First-principles data

Within r2SCAN, LaPdGeP [P4/nmm] is found to have a compression modulus of 86 GPa.